Calculations on an unsupported (101) nanosheet comprising 7 cationic layers of m-HfO2 (P21/c) (without adsorbed species) with r2SCAN on r2SCAN+rVV10 geometries (remark: not checked against measurements) yield a surface energy γ (mean of both faces) of 1.9 J m⁻², an energy measured from that of the bulk P21/c monoclinic structure of 679.4 meV per cation and an absolute vacuum-level difference between the two surfaces of 0.00 eV.

Calculations on SiH2(NEt2)2 adsorbed on Ru(0001), with a full layer of H in fcc hollows (intact molecule, surface coverage 0.63 nm^-2) with rev-vdW-DF2 (remark: not checked against measurements; at best metastable, as a reacted form is lower in r2SCAN+rVV10) yield an adsorption energy E_ads (negative = exothermic) of -0.68 eV.